Computed values

α-cristobalite SiO$_{2}$(101) with a single-silanol density of 4.9 nm⁻², band of the C-H stretch of CH bonded to two C and Hf (10 modes per cell) at the reacting site after the step O-H* + HfCp2Me2 → O-Hf(C5H5)2Me* + CH4, 1.6 nm² cell / DFT (PBEsol) (remark: not checked against measurements; the product may have lower forms) / infrared intensity (per cell, field normal to the surface) 6.7 km/mol